Computed values

Calculations on LiZr3 (P63/mmc, No. 194) with PET-OMAD-S (machine-learned potential) yield a V/N of 20.3 Å^3/atom.
Calculations on Cs2ZrBrCl5 (Cm, No. 8) with r²SCAN (remark: doubtful) yield a harmonic average of the effective mass of holes over crystal directions of 2.851 m0.
Calculations on Ti3V3C2N4 (P3m1, No. 156) with MACE-MPA-0 (machine-learned potential) yield an elastic tensor component C44 of 172.9 GPa, a Poisson's ratio (Voigt–Reuss–Hill average) of 0.267, a speed of sound (longitudinal, polycrystalline) of 9.243 km/s, a shear sound speed (polycrystalline) of 5.211 km/s and a θD from elastic constants of 823.4 K.
With HSE, we obtain for Ta3Ti2CN4 (P-6m2, No. 187) a theoretical electronic band gap of 0.00 eV.
With HSE, we obtain for HfTiPd2W2 (Imm2, No. 44) (uniaxial strain ε = +2.25% along [010]) a mean density of states in a window of roughly ±0.2 eV centred on EF of 0.566 states/eV per atom, an elastic strain energy of 7.208 meV/atom and a uniaxial normal stress (compression negative) of 5.639 GPa.
With GGA-PBEsol, we obtain for La2PtCuGe2 (P-6m2, No. 187) a lowest optical-branch frequency at the BZ center (negative for an imaginary mode) of 34.41 1/cm, a ρph(300 K) in the ab plane of 75.98 μΩ-cm, a phonon-limited resistivity along the c axis at 300 K of 653.7 μΩ-cm, an electron-phonon coupling parameter of 0.984 and an electronic mean free path ℓ at 300 K of 2.733 nm.
With optB86b-vdW, we obtain for PtZnGe4N4 (P42/mcm, No. 132) a harmonic average of the effective mass of holes over crystal directions of 1.656 m0.
Calculations on ZrAuAl (F-43m, No. 216) with r²SCAN yield an elastic tensor component C44 of 68.47 GPa, a Poisson's ratio (Voigt–Reuss–Hill average) of 0.297, a speed of sound (longitudinal, polycrystalline) of 4.971 km/s, a shear sound speed (polycrystalline) of 2.670 km/s and a θD from elastic constants of 323.1 K.
Calculations on PNO2F6 (Cmmm, No. 65) (under an applied pressure of 2 GPa) with HSE06+D3 yield a V/N of 11.1 Å^3/atom.
With r²SCAN, we obtain for MoPt3 (Pmmn, No. 59) (+1.6% biaxial strain parallel to (100)) a first-shell Pt bond distance (max.) of 2.905 Å and a strain perpendicular to the (100) plane of -1.299 %.
Calculations on Nb (Fddd) with TM yield a mean density of states in a window of roughly ±0.2 eV centred on EF of 1.121 states/eV per atom and an average vF of 5.538 10⁵ m/s.
Calculations on AsSeCl (C2/m) with rVV10 yield a theoretical smallest direct gap of 1.363 eV.
With GGA-PBEsol, we obtain for PdAuZn (I4mm) (+0.75% biaxial strain in the (001) plane) a V/N of 14.9 Å^3/atom.
With GGA-PBEsol, we obtain for CdZn2Se3 (Imm2) (at 1 GPa) (remark: without LO-TO splitting) an ω_max(Γ) of 226 1/cm.
Calculations on Ir3Co (Pm-3m, No. 221) (lattice parameters set to Ir3Rh values) with GGA-PBEsol yield a lowest optical-branch frequency at the BZ center (negative for an imaginary mode) of 99.25 1/cm.
Calculations on KAgH3 (I4/mmm, No. 139) with BEEF-vdW yield a V/N of 15.2 Å^3/atom.